When Bi on Al's site in alpha-Al2O3 (R-3c) (charge -1, spin 1/2, about C3 symmetry, nucleus: Al with 6 O at 1.80 to 1.99 Å, 3.92 Å from the atom with the most spin, mean of 3 alike) is calculated with DD-PBE0 on HSE06 geometries (remark: the isotropic part lacks core polarization), the isotropic component of the aluminum-27 hyperfine interaction is 3.86 MHz and the b(²⁷Al) = (A∥ − A_iso)/2 is 0.50 MHz.

We ran PBEsol on HSE06 geometries on Li on Al's site next to S on N's site in wurtzite AlN (P63mc) (charge +2, spin 3/2, about C3v symmetry, nucleus: Al with 4 N at 1.85 to 1.94 Å and 1 Li at 2.58 Å, 1.94 Å from the atom with the most spin, mean of 3 alike) (remark: the ground state is unsure; the isotropic part lacks core polarization) and found that its isotropic component of the aluminum-27 hyperfine interaction is -6.51 MHz and its b(²⁷Al) = (A∥ − A_iso)/2 is 0.69 MHz.